Cu$_9$SbAs$_2$S$_{12}$ (I$\bar{4}$2m), phosphorus incorporated on the arsenic sublattice, 1 in 4 by r2SCAN -> energy of substitution -0.54 eV
(001) γ-manganese(IV) oxide surface (C2/m), 10.5 Å film by r2SCAN (remark: not the ground state) -> electron affinity (EA) 7.01 eV; vs experiment: MnO2 (β, P42/mnm): electron affinity 5.29 eV (pyrolytic, high vacuum after heat treatment)
In$_3$Ga$_2$P$_5$ (C2), selenium incorporated on the phosphorus sublattice (site 1 of 3), 1 in 15 by PET-OMAD-S (machine-learned potential) -> energy of substitution -0.38 eV
TiTaSn (I4/mmm) by rVV10 -> E$_f$ -0.13 eV atom⁻¹
GaAl3P3As (Cm), neutral Cu interstitial, 32-atom cell, from the pure elements by PBEsol+D3(BJ) (remark: doubtful: it includes the strain energy of another functional's geometry) -> defect formation energy 1.67 eV
Fe$_3$AlSi$_2$ (P4/mmm), chromium incorporated on the iron sublattice (next to 4 Al, 6 Fe and 4 Si), 1 in 12 by AM05 -> mean density of states in a window of roughly ±0.4 eV centred on E$_F$ 0.597 states/eV per atom, near-E$_F$ spin polarization -7.37 %, total spin magnetic moment of the cell 2.739 μB, max. atomic spin moment m$_s$ 1.607 μB
RuPt2Au (R-3m), (11-20) surface, 4.1 Å film by PBEsol+DMFT -> highest long-lived on-site d-electron moment in the paramagnetic (PM) phase 0.530 μB, max. d-shell μ$_{inst}$ 1.708 μB, quasi-particle mass in units of the bare band mass 1.206
(100) La$_6$ZnIn surface (I4/mmm), 13.2 Å film by r2SCAN -> electron work function 2.97 eV
(100) Cd$_4$ZnTe$_5$ surface (I$\bar{4}$), 5.1 Å film by HSE06 -> surface energy per unit area 0.39 J m⁻²
Ti$_2$IrSi$_2$ (C2/m) by r2SCAN -> minimum interatomic distance 2.308 Å
CePdAl$_3$ (I4mm) by r²SCAN+D3(BJ) -> mean density of states in a window of roughly ±0.2 eV centred on E$_F$ 1.171 states/eV per atom
(010) InAl$_2$B$_2$As$_5$ surface (Cm), 3.8 Å film by r2SCAN -> ionization energy 5.59 eV
In4Al19GeAs4Sb20 (P3m1) by r2SCAN (remark: doubtful: the moment doesn't fit the electron count, so bands are partly filled on this k-mesh) -> max. atomic spin moment m$_s$ 0.086 μB
Li$_2$TlI$_3$ (P$\bar{4}$m2), neutral thallium vacancy, 48-atom cell by DD-r²SCANH (remark: doubtful: the k-mesh, or the interpolation on it, may be too coarse) -> calculated largest gap near E$_F$ 3.949 eV
Hg$_2$Zn$_2$S$_3$Se (Cm), bromine incorporated on the selenium sublattice, 1 in 4 by BLYP (remark: doubtful: it includes the strain energy of another functional's geometry) -> energy of substitution 0.39 eV
RuRh$_2$NiAl$_4$ (P4mm) by SevenNet-0 (machine-learned potential) -> minimum optical phonon frequency ω$_{min}$ at the Γ point (imaginary modes negative) 69.70 cm-1